formula  space group  case  method  remark  electron work function [eV]
(010)-oriented Ti3MoCo2Si3 surface  No. 38  thickness t = 10.7 Å  PBEsol  -  4.16
(110)-oriented MgNbCo2 surface  No. 225  thickness t = 8.4 Å  HSE06  -  4.32
(10-10)-oriented PdNi5 surface  No. 189  thickness t = 15.1 Å  v2-sregTM  -  4.51
(0001)-oriented CoPt2Al4 surface  No. 166  thickness t = 6.8 Å  HSE06  doubtful  4.61
(11-20)-oriented Ni3GeSi surface  No. 187  thickness t = 11.4 Å  PBEsol  -  4.97
PdIn  -  (001) thin film, thickness ≈ 10 Å, Sn substituted for the outermost In  HSE06  -  4.30
(100)-oriented WCrB surface  No. 71  thickness t = 6.1 Å  HSE06  -  4.29
(110)-oriented MoRh3Al2 surface  No. 123  thickness t = 8.1 Å  vdW-DF-cx  -  4.60
Ta5S8  C2/m  sheet, 1 layer  r²SCAN-L  -  5.75
Y2ZnIn  -  (110) thin film, thickness ≈ 8 Å, Al substituted for the outermost In  r2SCAN  -  3.68
Pt3Au2  -  (0001) thin film, film thickness ~12 Å, {111}-oriented with respect to the parent cubic axes  vdW-DF3-opt2  -  6.23
TiTaMo4  Cmmm  (100) surface, 4.4 Å film  v2-sregTM  -  4.56
(100)-oriented ZrMo4 surface  No. 87  thickness t = 14.3 Å  HSEsol  -  4.36
(10-10)-oriented Hf2GaN surface  No. 194  thickness t = 8.3 Å  r2SCAN  -  4.02
(101)-oriented Mg2TaPt3 surface  No. 123  thickness t = 11.1 Å  HSE06  -  4.20
(100)-oriented In10Sn4Bi surface  No. 87  thickness t = 11.2 Å  vdW-DF3-opt2  -  4.24